Computed values

We ran PBE0-D3(BJ)//ωB97X-D3(BJ) on the gas-phase ion-pair formation e⁻ + Ta(NtBu)(NH2)2 → Ta(NH2)2⁻ + NtBu⁺ (rearranged) + e⁻ (remark: not checked against measurements) and found that its thermochemical threshold at 0 K is 11.65 eV.
We ran DFT-r2SCAN on a Ga atom (bonded to 5 O; 3.76 Å from the defect) at interstitial H (charge +1; as a hydroxyl; nearest metals In at 2.8 Å, Ga at 2.9 Å, In at 2.9 Å, In at 3.1 Å and In at 3.1 Å) in amorphous In-Ga-O with In:Ga = 3:1 (remark: such values missed their lab check; a learned potential made the glass; includes a lasting rearrangement of the glass) and found that its NQCC C_Q for Ga-71 is -12.1 MHz and its EFG tensor asymmetry is 0.55.
When gaseous In(iPr)2⁻ (singlet, anion of: diisopropylindium) is calculated with ωB97X-D3(BJ), the In–C distance (center to ligand) is 2.309 Å and the angle C-In-C is 93 °.
We ran DD-RSH-CAM on Sb replacing Zr in hafnium zirconate (HfZrO4) (P-1) (alloy with an ordered atomic arrangement) (remark: this method missed its lab check) and found that its most positive thermodynamically stable charge state is 1 e and its lowest charge state that is stable is -1 e.
We ran transition-state theory on HSE06-D3(BJ)//r2SCAN+rVV10 with a ωB97M-V cluster correction on the etch step (*Ge)SiHF2 + HF(g) → *GeH + SiHF3(g) (HF breaking the last Si-Ge back bond) on (111)-oriented germanium in which every top surface atom carries one H atom (lateral cell size: 1.25 nm²) (remark: r2SCAN+rVV10 missed its lab check on barriers) and found that its log₁₀ of the barrier-crossing rate (s⁻¹ per free site) from the gas phase at 25 °C and 1 Torr is -18.1, its log₁₀ of the barrier-crossing rate (s⁻¹ per free site) from the gas phase at 250 °C and 1 Torr is -9.2, its log₁₀ of the barrier-crossing rate (s⁻¹ per free site) from the gas phase at 600 °C and 1 Torr is -4.4, its log10 of the elementary-step rate constant in s⁻¹ from the adsorbed state at T = 25 °C is -11.7 and its log10 of the elementary-step rate constant in s⁻¹ from the adsorbed state at T = 250 °C is -1.7.
We ran harmonic transition-state theory on r2SCAN+rVV10//rev-vdW-DF2 on the reaction PF2* → PF* + F* on Rh(111) (remark: the same calculation in rev-vdW-DF2 missed its lab check on barriers; the slab's lower magnetic state isn't used) and found that its log10(k_1/s⁻¹), forward step, T = 200 °C is 4.0, its log10(k_1/s⁻¹), forward step, T = 300 °C is 5.6, its log10(k_1/s⁻¹), forward step, T = 400 °C is 6.7 and its log10(k_rev/s⁻¹) at 300 °C, per site at unit coverages is 7.3.
We ran TASK on an O vacancy in the interfacial region of orthorhombic Hf0.5Zr0.5O2(100) on amorphous SiO2 (1.8 Å into the orthorhombic Hf0.5Zr0.5O2 layer from interface 2, coordinated by 1 Hf plus 2 Zr) (remark: one site in one model; not converged with the cell's size; the same calculation in HSE06 missed its lab check) and found that its ε(+2/+1) above the valence band of orthorhombic-phase Hf0.5Zr0.5O2 is 3.45 eV.
When the Ti adatom on Si-terminated C54 TiSi2(111) (ideal cut, with a the shortest axis and c the longest) is calculated with RPBE + transition-state theory with r2SCAN vibrations (remark: the same calculation in r2SCAN missed its lab check on pure metals' adatoms; a lower path may exist; uses lower magnetic states in which it wasn't relaxed; another, rearranged cut of this plane is lower; the path runs obliquely to this direction), the log10 of the defect diffusion coefficient in cm²/s at 300 °C perpendicular to [-110] is -15.1, the lg(δD) for surface mass transport, δD in cm³/s, T = 100 °C, across [-110], stoichiometric crystal is -47.3, the lg(δD) for surface mass transport, δD in cm³/s, T = 300 °C, across [-110], stoichiometric crystal is -34.0 and the lg(δD) for surface mass transport, δD in cm³/s, T = 400 °C, across [-110], stoichiometric crystal is -30.4.
When Ar at a vacancy trap on the Al sublattice of scandium trialuminide (Al3Sc) (Pm-3m) (Ar coordination: 4 Sc + 8 Al) is calculated with DFT-r2SCAN (remark: not checked against measurements; the small cell strains the interstitial, raising its energy), the interstitial Ar–vacancy binding energy without zero-point correction (positive = attractive) is 3.69 eV and the E_b of interstitial Ar to the vacancy (with ZPE, E_b > 0 for attraction) is 3.69 eV.
When an O atom (neighbours Ga at 1.87 Å (which has 4 O), Zn at 1.92 Å (3 O), Ga at 2.08 Å (5 O), Zn at 2.36 Å (4 O); 3.15 Å from the defect) at an O vacancy holding one H (charge 0; as H on metal; the missing O was bonded to 2 Ga and 1 Zn; nearest metals Ga at 1.7 Å, Ga at 2.0 Å, Zn at 2.2 Å, Ga at 3.3 Å and Ga at 3.3 Å) in amorphous In-Ga-Zn oxide (In:Ga:Zn = 1:4:1) is calculated with LAK on r2SCAN geometries (remark: not checked against measurements; a learned potential made the glass; it may ionize in a larger cell; this form is never the stable one in HSE06), the ¹⁷O isotropic hyperfine coupling constant is -78.5 MHz, the smallest-magnitude principal component of the oxygen-17 hyperfine interaction is -69.5 MHz, the intermediate-magnitude principal value of the ¹⁷O hyperfine tensor is -70.2 MHz and the largest-magnitude ¹⁷O A-tensor principal component is -95.8 MHz.
When P hopping between interstitial positions in zinc-blende SiGe (an ordered alloy, path: the lowest for long-range travel, charge -1) is calculated with DFT-HSE06 (remark: a rival form or path lies close; not checked against measurements), the volume of migration, defined as +∂E_m/∂p is 0.3 Å3, the dE_m/dε for in-plane biaxial strain, (001) plane (ε > 0 in tension, min. over orientations) is -102 meV/%, the rate of change of the diffusion barrier with equibiaxial tensile strain in the (001) plane, highest value over orientations is 196 meV/%, the min. dE_m/dε over orientations (uniaxial stress ∥ [110], tensile ε > 0) is -58 meV/% and the (∂E_m/∂ε)_max over orientations, uniaxial stress along [110], tension positive is 122 meV/%.
When the reaction [C5HF6O2]* + HfCp(NMe2)3 → NMe2* + [C5HF6O2]Hf(C5H5)(NMe2)2* (HfCp(NMe2)3 = (cyclopentadienyl)tris(dimethylamido)hafnium) at a full inhibitor layer of hexafluoroacetylacetone (enol) (bound by Hhfac → C5HO2F6* + ½ H2; 2.7 per nm²), less one molecule per cell, on bare Cu(111) (1.48 nm² cell) is calculated with r2SCAN+rVV10 (remark: not checked against measurements), the apparent activation energy relative to the separated reactants is 0.00 eV, the activation barrier from the adsorbed state is 1.24 eV and the ΔE_r for forming the adsorbed products from the non-interacting reactants is -0.67 eV.
We ran RPBE ΔSCF on r2SCAN+rVV10 geometries on a Si atom (bonded to 2 H and 2 N) of gaseous bis(dimethylamino)silane (SiH2(NMe2)2) (isolated, in vacuum) and found that its Si 2p3/2 BE (vs. E_vac, one-point calibration to experiment) is 106.26 eV and its Si 2p3/2 CLS relative to Si coordinated to 4 H in an isolated SiH4 molecule is -0.84 eV.
We ran DFT-PBEsol on polar orthorhombic (Pca21) Hf0.5Zr0.5O2 with La on 6.25% of the cation sites, Ge on 3.12% of the cation sites and compensating vacancies on 1.56% of the O sites (stress-free, one quasi-random Zr15Hf14La2GeO63 cell) and found that its ε_r^S (static, mean) is 25.5, its ε_11^S (static, a = long axis) is 21.5, its b-axis static k value at fixed strain is 27.8 and its clamped static relative permittivity along the polar axis c is 27.1.
We ran scalar-relativistic ωB97M-V on a two-atom system of uncharged Rh and Os in free space (vs. E_cm, classical scattering on the repulsive part of V(r), lowest state found) (remark: not checked against measurements) and found that its momentum-transfer cross section at 100 eV is 4.81 Å², its momentum-transfer cross section at 300 eV is 3.31 Å², its momentum-transfer cross section at 1000 eV is 1.99 Å² and its momentum-transfer cross section at 3000 eV is 1.13 Å².
When the aqueous cleavage of the Si-O bond of SiH3-OSiH3 (a cluster model of hydrogen silsesquioxane) by acid hydrolysis with H3O⁺ (3 extra explicit H2O, [etchant] = 1 M, associative pathway) is calculated with B3LYP-D4/C-PCM (remark: this method missed its lab check; probably too high, as the hydronium must stay beside the bond), the Gibbs free energy increase at 25 °C between the two points that define the ωB97M-V barrier is 78.8 kJ/mol.